r2SCAN meta-GGA run on spinel Cr₂CdO₄ in #227, In-for-Cd substitution, 1 in 4 finished: substitution energy E_sub = 0.63 eV
GGA-PBE run on Al₂NP in #156, Zn-for-Al substitution (3-fold site), 1 in 18 finished: substitution energy E_sub = 0.90 eV
PBEsol+D3 run on S in #152, substitutional Sb atom, 1 in 27 (remark: doubtful: it includes the strain energy of another functional's geometry) finished: substitution energy E_sub = 0.83 eV
r2SCAN meta-GGA run on Mg₆S₂Se₃Te in #156, Cl-for-Se substitution (site 1 of 3), 1 in 12 finished: substitution energy E_sub = 1.55 eV
RPBE run on HfZrO4 in P-4m2, Bi substituting for Zr, 1 in 4 (remark: doubtful: it includes the strain energy of another functional's geometry) finished: substitution energy E_sub = 8.32 eV
PET-OMAD-S (machine-learned potential) run on ordered Cd₀.₂₅Hg₀.₇₅Se in #111, Ga-for-Hg substitution (site 2 of 2), under -0.5% of biaxial strain in the (001) plane, 1 in 12 finished: substitution energy E_sub = -0.81 eV
GGA-PBE run on trigonal Te in #152, substitutional As atom, 1 in 27 (remark: doubtful: it includes the strain energy of another functional's geometry) finished: substitution energy E_sub = 0.21 eV
GGA-PBEsol run on RuBiO₃ in #161, Pb-for-Bi substitution, 1 in 6 finished: substitution energy E_sub = -0.03 eV